r2SCAN on HSE06 geometries run on α-quartz silicon(IV) oxide (P3_221, trigonal), Sn incorporated on the Si sublattice paired with an interstitial Cu atom (Sn_Si–Cu_i), charge 0, spin 1/2, about C1 symmetry, nucleus: O with 1 Si at 1.61 Å, 1 Cu at 1.97 Å and 1 Sn at 2.10 Å, 2.1 Å from the atom with the most spin (remark: this charge is never the stable one; the sign means little, as η is near 1) finished: eQV_zz/h at the ¹⁷O nucleus = -3.90 MHz
PBEsol on HSE06 geometries run on m-hafnium(IV) oxide, Y incorporated on the Hf sublattice paired with an interstitial H atom (Y_Hf–H_i), charge +1, spin 1/2, about C1 symmetry, nucleus: O with 3 Hf at 2.06 to 2.16 Å, 2.64 Å from the atom with the most spin finished: isotropic ¹⁷O hyperfine constant A_iso = -9.13 MHz, ¹⁷O anisotropic HFCC A_aniso (A∥ = A_iso + 2A_aniso) = -17.2 MHz, eQV_zz/h at the ¹⁷O nucleus = -1.57 MHz, integrated spin magnetization in the atom's Voronoi volume = 0.111 electrons